First-principles data

With LC-ωPBE-D3(BJ)/SMD//B3LYP-D4, we obtain for the oxidation of the Si-Ge bond in the SiGe cluster model Si(SiH₃)₂(OH)-GeH₃ by aqueous peracetic acid (reactants plus 3 explicit H2O, etchant conc. 1 M, multistep oxidative route) (remark: this method missed its lab check; ωB97M-V's barriers for Ge and SiGe are far above those from measured etch rates) a ΔG‡ at 25 °C (maximum rise in G from the reactants or any prior minimum) of 105.4 kJ mol⁻¹ and a base-10 logarithm of the per-bond Eyring rate in s⁻¹ at 25 °C and an etchant concentration of 1 mol L⁻¹ of -5.7.